DFT results

We ran LAK with a full core hole on r2SCAN geometries on an O atom (neighbours Ga at 1.87 Å (which has 4 O), Ga at 1.88 Å (4 O), In at 2.15 Å (5 O); 1.97 Å from the defect) at an O vacancy (charge 0; the missing O was bonded to 3 In and 1 Ga; nearest metals In at 1.7 Å, In at 2.0 Å, Ga at 2.2 Å, In at 2.7 Å and Ga at 3.3 Å) in amorphous In-Ga-O with In:Ga = 2:1 (broadened by 1 eV, energy scale aligned to the experimental peak of ZnO) (remark: not checked against measurements; a learned potential made the glass; includes a lasting rearrangement of the glass) and found that its oxygen K-edge photoabsorption cross section at peak 1 of 2 is 1.44 Mb and its O K-edge absorption cross section at the 2nd of 2 peaks is 0.57 Mb. We ran LAK with a full core hole on r2SCAN geometries on an O atom (of a hydroxyl; neighbours Ga at 1.89 Å (which has 4 O), Zn at 2.17 Å (5 O), In at 2.19 Å (5 O); H at 1.012 Å; 1.01 Å from the defect) at interstitial H (charge +1; as a hydroxyl; nearest metals Ga at 2.5 Å, In at 2.6 Å, In at 2.6 Å, Zn at 2.8 Å and In at 2.9 Å) in amorphous In-Ga-Zn-O (In:Ga:Zn = 2:1:1) (broadened by 1 eV, energy scale aligned to the experimental peak of ZnO) (remark: not checked against measurements; a learned potential made the glass) and found that its oxygen K-edge photoabsorption cross section at peak 1 of 2 is 0.86 Mb and its O K-edge absorption cross section at the 2nd of 2 peaks is 1.33 Mb. When an O atom (of a hydroxyl; neighbours Zn at 2.06 Å (which has 4 O), In at 2.16 Å (5 O), In at 2.30 Å (6 O); H at 1.019 Å; 1.02 Å from the defect) at interstitial H (charge +1; as a hydroxyl; nearest metals Zn at 2.3 Å, Zn at 2.4 Å, In at 2.6 Å, In at 2.8 Å and In at 2.9 Å) in amorphous In-Zn-O with In:Zn = 1:3 (broadened by 1 eV, energy scale aligned to the experimental peak of ZnO) is calculated with r2SCAN with half a core hole (remark: not checked against measurements; a learned potential made the glass), the oxygen K-edge photoabsorption cross section at peak 1 of 2 is 0.82 Mb and the O K-edge absorption cross section at the 2nd of 2 peaks is 1.43 Mb. When an O atom (neighbours Zn at 1.83 Å (which has 4 O), Zn at 1.89 Å (4 O), Zn at 1.95 Å (4 O), Zn at 2.13 Å (5 O)) in amorphous In-Zn-O with In:Zn = 1:2 (defect-free quenched configuration #6, spectral broadening 1 eV, measured ZnO peak used as the energy calibration standard) is calculated with LAK with a full core hole on r2SCAN geometries (remark: not checked against measurements; a learned potential made the glass), the oxygen K-edge photoabsorption cross section at peak 1 of 4 is 1.08 Mb, the O K-edge absorption cross section at the 2nd of 4 peaks is 0.90 Mb, the oxygen K-edge X-ray absorption cross section at peak 3 of 4 is 0.44 Mb and the O K-edge absorption cross section at the 4th of 4 peaks is 0.47 Mb. When an O atom (neighbours Ga at 1.88 Å (which has 4 O), Ga at 1.91 Å (4 O), In at 2.29 Å (5 O); 2.28 Å from the defect) at an O vacancy (charge +2; the missing O was bonded to 2 In and 1 Ga; nearest metals In at 1.9 Å, In at 2.5 Å, Ga at 2.7 Å, Ga at 3.4 Å and In at 3.8 Å) in low-density amorphous InGaZnO4 (4.75 g/cm³) (broadened by 1 eV, energy scale aligned to the experimental peak of ZnO) is calculated with r2SCAN with a full core hole (remark: not checked against measurements; a learned potential made the glass), the oxygen K-edge photoabsorption cross section at peak 1 of 3 is 0.95 Mb, the O K-edge absorption cross section at the 2nd of 3 peaks is 1.04 Mb and the oxygen K-edge X-ray absorption cross section at peak 3 of 3 is 0.74 Mb. We ran r2SCAN with a full core hole on an O atom (neighbours In at 2.07 Å (which has 6 O), In at 2.14 Å (5 O), In at 2.23 Å (6 O), In at 2.33 Å (6 O)) in amorphous In-Zn oxide (In:Zn = 2:1) (defect-free, quenched sample 6, 1 eV broadening, energy scale calibrated to ZnO's measured peak) (remark: not checked against measurements; a learned potential made the glass) and found that its oxygen K-edge photoabsorption cross section at peak 1 of 2 is 1.10 Mb and its O K-edge absorption cross section at the 2nd of 2 peaks is 0.85 Mb. When an O atom (neighbours Ga at 1.85 Å (which has 4 O), Zn at 1.93 Å (4 O), Zn at 1.94 Å (4 O)) in amorphous Ga-Zn-O with Ga:Zn = 1:2 (defect-free quenched configuration #7, spectral broadening 1 eV, measured ZnO peak used as the energy calibration standard) is calculated with r2SCAN with a full core hole (remark: not checked against measurements; a learned potential made the glass), the oxygen K-edge photoabsorption cross section at peak 1 of 2 is 1.18 Mb and the O K-edge absorption cross section at the 2nd of 2 peaks is 0.49 Mb. When the mean spectrum of 8 random O atoms in amorphous Ga-Zn-O with Ga:Zn = 2:1 (defect-free quenched configuration #8, spectral broadening 1 eV, measured ZnO peak used as the energy calibration standard) is calculated with LAK with a full core hole on r2SCAN geometries (remark: not checked against measurements; a learned potential made the glass), the absorption cross-section at the only O K-edge peak is 1.06 Mb. We ran r2SCAN with half a core hole on an O atom (neighbours Ga at 1.91 Å (which has 5 O), In at 2.09 Å (6 O), In at 2.11 Å (5 O)) in amorphous In-Ga-O with In:Ga = 1:1 (defect-free quenched configuration #5, spectral broadening 1 eV, measured ZnO peak used as the energy calibration standard) (remark: not checked against measurements; a learned potential made the glass) and found that its oxygen K-edge photoabsorption cross section at peak 1 of 2 is 1.07 Mb and its O K-edge absorption cross section at the 2nd of 2 peaks is 1.07 Mb. We ran r2SCAN with half a core hole on an O atom (neighbours Ga at 1.82 Å (which has 4 O), Zn at 1.93 Å (5 O), In at 2.21 Å (6 O)) in amorphous In-Ga-Zn-O (In:Ga:Zn = 1:1:2) (defect-free quenched configuration #6, spectral broadening 1 eV, measured ZnO peak used as the energy calibration standard) (remark: not checked against measurements; a learned potential made the glass) and found that its oxygen K-edge photoabsorption cross section at peak 1 of 2 is 1.10 Mb and its O K-edge absorption cross section at the 2nd of 2 peaks is 1.02 Mb. When an O atom (of a hydroxyl; neighbours Zn at 2.08 Å (which has 4 O), Zn at 2.08 Å (4 O), In at 2.17 Å (6 O); H at 0.987 Å; 0.99 Å from the defect) at interstitial H (charge +1; as a hydroxyl; nearest metals Zn at 2.5 Å, Zn at 2.5 Å, In at 2.6 Å, In at 2.7 Å and In at 2.8 Å) in amorphous In-Ga-Zn oxide (In:Ga:Zn = 1:3:2) (1 eV broadening, energy scale calibrated to ZnO's measured peak) is calculated with LAK with a full core hole on r2SCAN geometries (remark: not checked against measurements; a learned potential made the glass), the absorption cross-section at the only O K-edge peak is 1.46 Mb. When an O atom (of a hydroxyl; neighbours Zn at 2.01 Å (which has 4 O), In at 2.27 Å (5 O), In at 2.62 Å (7 O); H at 0.970 Å; 0.97 Å from the defect) at interstitial H (charge +1; as a hydroxyl; nearest metals Zn at 2.4 Å, In at 2.7 Å, In at 2.8 Å, Zn at 2.9 Å and Ga at 3.2 Å) in amorphous In-Ga-Zn-O (In:Ga:Zn = 1:4:1) (broadened by 1 eV, energy scale aligned to the experimental peak of ZnO) is calculated with r2SCAN with a full core hole (remark: not checked against measurements; a learned potential made the glass), the oxygen K-edge photoabsorption cross section at peak 1 of 2 is 1.69 Mb and the O K-edge absorption cross section at the 2nd of 2 peaks is 0.70 Mb. When an O atom (neighbours Zn at 1.95 Å (which has 4 O), Zn at 2.14 Å (4 O), In at 2.16 Å (5 O), In at 2.25 Å (5 O); 2.63 Å from the defect) at an O vacancy (charge 0; the missing O was bonded to 1 In and 3 Zn; nearest metals In at 1.7 Å, Zn at 2.0 Å, Zn at 2.3 Å, Zn at 2.5 Å and Zn at 3.4 Å) in amorphous In-Ga-Zn-O (In:Ga:Zn = 3:1:2) (broadened by 1 eV, energy scale aligned to the experimental peak of ZnO) is calculated with r2SCAN with a full core hole (remark: not checked against measurements; a learned potential made the glass; it may ionize in a larger cell), the oxygen K-edge photoabsorption cross section at peak 1 of 3 is 0.94 Mb, the O K-edge absorption cross section at the 2nd of 3 peaks is 0.76 Mb and the oxygen K-edge X-ray absorption cross section at peak 3 of 3 is 0.59 Mb. When an O atom (neighbours Zn at 1.93 Å (which has 4 O), Zn at 1.95 Å (4 O), Zn at 2.17 Å (4 O), In at 2.20 Å (5 O); 2.61 Å from the defect) at an O vacancy (charge +2; the missing O was bonded to 1 In and 3 Zn; nearest metals In at 1.9 Å, Zn at 2.2 Å, Zn at 2.6 Å, Zn at 3.0 Å and Zn at 3.3 Å) in amorphous In-Zn-O with In:Zn = 1:1 (broadened by 1 eV, energy scale aligned to the experimental peak of ZnO) is calculated with r2SCAN with half a core hole (remark: not checked against measurements; a learned potential made the glass; includes a lasting rearrangement of the glass), the oxygen K-edge photoabsorption cross section at peak 1 of 4 is 1.31 Mb, the O K-edge absorption cross section at the 2nd of 4 peaks is 0.98 Mb, the oxygen K-edge X-ray absorption cross section at peak 3 of 4 is 0.48 Mb and the O K-edge absorption cross section at the 4th of 4 peaks is 0.54 Mb. We ran LAK with a full core hole on r2SCAN geometries on an O atom (neighbours Ga at 1.86 Å (which has 4 O), Zn at 2.02 Å (4 O), Zn at 2.11 Å (4 O), Zn at 2.14 Å (4 O)) in amorphous Ga-Zn-O with Ga:Zn = 1:5 (defect-free quenched configuration #6, spectral broadening 1 eV, measured ZnO peak used as the energy calibration standard) (remark: not checked against measurements; a learned potential made the glass) and found that its oxygen K-edge photoabsorption cross section at peak 1 of 2 is 1.37 Mb and its O K-edge absorption cross section at the 2nd of 2 peaks is 0.40 Mb. When an O atom (neighbours Ga at 1.95 Å (which has 4 O), Zn at 2.07 Å (3 O), Zn at 2.09 Å (5 O), In at 2.11 Å (4 O); 2.42 Å from the defect) at an O vacancy (charge 0; the missing O was bonded to 1 In, 1 Ga and 1 Zn; nearest metals Ga at 1.6 Å, Zn at 1.8 Å, In at 2.5 Å, Zn at 3.2 Å and Ga at 3.3 Å) in amorphous In-Ga-Zn-O (In:Ga:Zn = 1:2:1) (broadened by 1 eV, energy scale aligned to the experimental peak of ZnO) is calculated with LAK with a full core hole on r2SCAN geometries (remark: not checked against measurements; a learned potential made the glass), the oxygen K-edge photoabsorption cross section at peak 1 of 3 is 0.36 Mb, the O K-edge absorption cross section at the 2nd of 3 peaks is 1.43 Mb and the oxygen K-edge X-ray absorption cross section at peak 3 of 3 is 0.51 Mb. We ran r2SCAN with a full core hole on an O atom (neighbours Ga at 1.85 Å (which has 4 O), Zn at 2.01 Å (3 O), Zn at 2.07 Å (5 O), Ga at 2.13 Å (5 O); 2.76 Å from the defect) at an O vacancy (charge 0; the missing O was bonded to 1 Ga and 3 Zn; nearest metals Zn at 1.7 Å, Zn at 1.7 Å, Zn at 1.9 Å, Ga at 2.1 Å and Ga at 3.3 Å) in amorphous In-Ga-Zn-O (In:Ga:Zn = 1:3:6) (broadened by 1 eV, energy scale aligned to the experimental peak of ZnO) (remark: not checked against measurements; a learned potential made the glass) and found that its oxygen K-edge photoabsorption cross section at peak 1 of 3 is 1.01 Mb, its O K-edge absorption cross section at the 2nd of 3 peaks is 0.92 Mb and its oxygen K-edge X-ray absorption cross section at peak 3 of 3 is 0.37 Mb. We ran r2SCAN with half a core hole on an O atom (neighbours Ga at 1.91 Å (which has 5 O), Ga at 2.02 Å (5 O), In at 2.05 Å (6 O), In at 2.23 Å (6 O)) in amorphous In-Ga-O with In:Ga = 1:5 (defect-free quenched configuration #3, spectral broadening 1 eV, measured ZnO peak used as the energy calibration standard) (remark: not checked against measurements; a learned potential made the glass) and found that its oxygen K-edge photoabsorption cross section at peak 1 of 2 is 0.99 Mb and its O K-edge absorption cross section at the 2nd of 2 peaks is 1.03 Mb. When an O atom (of a hydroxyl; neighbours Zn at 1.96 Å (which has 4 O), Zn at 1.99 Å (4 O), In at 2.18 Å (4 O); H at 1.008 Å; 1.01 Å from the defect) at interstitial H (charge +1; as a hydroxyl; nearest metals Zn at 2.4 Å, Zn at 2.4 Å, In at 2.6 Å, Ga at 2.7 Å and In at 2.9 Å) in amorphous In-Ga-Zn-O (In:Ga:Zn = 5:1:6) (broadened by 1 eV, energy scale aligned to the experimental peak of ZnO) is calculated with r2SCAN with a full core hole (remark: not checked against measurements; a learned potential made the glass), the absorption cross-section at the only O K-edge peak is 1.58 Mb. When an O atom (neighbours In at 2.13 Å (which has 5 O), In at 2.16 Å (6 O), In at 2.21 Å (6 O), In at 2.35 Å (5 O)) in amorphous In-Ga-Zn-O (In:Ga:Zn = 3:2:1) (defect-free quenched configuration #4, spectral broadening 1 eV, measured ZnO peak used as the energy calibration standard) is calculated with r2SCAN with a full core hole (remark: not checked against measurements; a learned potential made the glass), the oxygen K-edge photoabsorption cross section at peak 1 of 3 is 1.19 Mb, the O K-edge absorption cross section at the 2nd of 3 peaks is 0.72 Mb and the oxygen K-edge X-ray absorption cross section at peak 3 of 3 is 0.72 Mb. When an O atom (neighbours Ga at 1.84 Å (which has 5 O), Ga at 1.90 Å (5 O), In at 2.12 Å (6 O)) in amorphous In-Ga-O with In:Ga = 1:2 (defect-free quenched configuration #4, spectral broadening 1 eV, measured ZnO peak used as the energy calibration standard) is calculated with r2SCAN with half a core hole (remark: not checked against measurements; a learned potential made the glass), the oxygen K-edge photoabsorption cross section at peak 1 of 2 is 1.08 Mb and the O K-edge absorption cross section at the 2nd of 2 peaks is 0.95 Mb. When an O atom (neighbours Ga at 1.83 Å (which has 5 O), In at 2.04 Å (5 O), In at 2.18 Å (6 O)) in amorphous In-Ga-Zn-O (In:Ga:Zn = 2:3:1) (defect-free quenched configuration #5, spectral broadening 1 eV, measured ZnO peak used as the energy calibration standard) is calculated with r2SCAN with half a core hole (remark: not checked against measurements; a learned potential made the glass), the oxygen K-edge photoabsorption cross section at peak 1 of 4 is 0.87 Mb, the O K-edge absorption cross section at the 2nd of 4 peaks is 1.17 Mb, the oxygen K-edge X-ray absorption cross section at peak 3 of 4 is 0.90 Mb and the O K-edge absorption cross section at the 4th of 4 peaks is 0.48 Mb. When an O atom (neighbours Zn at 1.94 Å (which has 4 O), Zn at 2.00 Å (4 O), Zn at 2.09 Å (5 O), In at 2.17 Å (5 O)) in amorphous In-Zn-O with In:Zn = 1:5 (defect-free quenched configuration #2, spectral broadening 1 eV, measured ZnO peak used as the energy calibration standard) is calculated with r2SCAN with a full core hole (remark: not checked against measurements; a learned potential made the glass), the oxygen K-edge photoabsorption cross section at peak 1 of 4 is 0.86 Mb, the O K-edge absorption cross section at the 2nd of 4 peaks is 0.77 Mb, the oxygen K-edge X-ray absorption cross section at peak 3 of 4 is 0.64 Mb and the O K-edge absorption cross section at the 4th of 4 peaks is 0.49 Mb. When an O atom (neighbours In at 2.16 Å (which has 6 O), In at 2.17 Å (6 O), In at 2.19 Å (5 O), In at 2.20 Å (5 O); 2.98 Å from the defect) at an O vacancy (charge +2; the missing O was bonded to 2 In and 2 Zn; nearest metals In at 2.3 Å, In at 2.6 Å, Zn at 2.7 Å, Zn at 3.0 Å and Zn at 3.1 Å) in amorphous In-Ga-Zn-O (In:Ga:Zn = 2:1:3) (broadened by 1 eV, energy scale aligned to the experimental peak of ZnO) is calculated with r2SCAN with a full core hole (remark: not checked against measurements; a learned potential made the glass), the oxygen K-edge photoabsorption cross section at peak 1 of 3 is 1.26 Mb, the O K-edge absorption cross section at the 2nd of 3 peaks is 0.78 Mb and the oxygen K-edge X-ray absorption cross section at peak 3 of 3 is 0.63 Mb.